| formula | symmetry | system | theory | nearest-neighbour distance of Pd in the bulk, charge state 0 [Å] | net charge on the palladium atom from Löwdin population analysis, for the bulk defect with total charge 0 [e] | relaxation volume in the bulk, charge state 0 [Å3] |
|---|---|---|---|---|---|---|
| germanium (Ge) | Fd-3m | Pd_Ge at the perfect screw dislocation, Burgers vector 1/2⟨110⟩, line along ⟨110⟩, core structure: glide set, reconstructed with a double period, one defect per 16.1 Å of line | DFT-r2SCAN | 2.40 | 0.40 | -1.5 |